Simulation summary

InGa3N3Sb (Pmm2) (+1.6% uniaxial strain along [100], other dimensions held) was studied in MACE-MPA-0 (machine-learned potential), where its E_strained − E_unstrained equals 1.995 meV/atom and its uniaxial stress σ (positive in tension) equals 2.432 GPa.
Within r²SCAN, Pb2CoHgO4 (P4/mmm) is found to have a net spin moment of 0.25 μB/atom.
Ga5PAs4 (I-4m2) was studied in MACE-MPA-0 (machine-learned potential) (remark: without LO-TO splitting), where its maximum zone-center phonon frequency (no LO-TO splitting) equals 335 1/cm.
Within GGA-PBE, K6PAs (P-6m2) is found to have a mean atomic volume of 37.4 Å³/atom.
Within TPSS, MgAl2CGe (P3m1) (at p = 3 GPa) is found to have a mean atomic volume of 15.1 Å³/atom.
Within GGA-PBEsol, SiGe5N8 (Pm) (+1.2% (001) biaxial strain) is found to have an electron band mass of 0.27 m0.
TaVMo2O11 (R3m) was studied in PET-OMat-S+D3(BJ) (machine-learned potential), where its polycrystalline shear modulus in the Voigt-Reuss-Hill approximation equals 31.69 GPa, its VRH-averaged elastic modulus E equals 82.16 GPa, its C11 equals 151.8 GPa, its C12 equals 73.09 GPa, its C13 equals 37.73 GPa and its C33 equals 69.33 GPa.
LiHTa2O6 (R3) was studied in HSE03, where its calculated lowest direct bandgap equals 4.934 eV.